HSEsol run on tetragonal La₄SrSe₅(110) in #139, 9.1 Å thick layer finished: DOS within ~0.2 eV of E_F = 0.375 states/eV per atom
hybrid DFT (HSE06) run on tetragonal Ru₃NbGe₂(110) in #123, 4.2 Å thick layer finished: DOS within ~0.2 eV of E_F = 0.684 states/eV per atom
DFT-PBEsol run on WRh2Co, (100) film, about 8 Å thick ({0001} on the underlying hexagonal axes), with Mo for the outermost Co finished: DOS within ~0.2 eV of E_F = 1.022 states/eV per atom, spin polarization near the Fermi level = -1.16 %, highest spin moment of any atom = 0.519 μ_B
DFT (r2SCAN) run on AlHf₂C MAX phase(10-10), 5.6 Å thick layer finished: DOS within ~0.2 eV of E_F = 0.725 states/eV per atom